Computed values

| formula | space group | system | functional | remark | calculated band gap [eV] | measured |
|---|---|---|---|---|---|---|
| Ta3V intermetallic | Cmmm | - | PBE | - | 0.0 | - |
| Sc2InN3 (scandium indium nitride) | P-3m1 | +3% biaxial strain in the (0001) plane | GW (G0W0@PBE) | - | 2.1 | - |
| MnCoNi2 intermetallic | Pmmm | -2.4% biaxial strain in the (001) plane | PW91 | not the ground state | 0.0 | - |
| zinc-blende GaAs | - | - | GW (G0W0@PBE) | - | 1.3 | band gap = 1.43 eV (bulk) |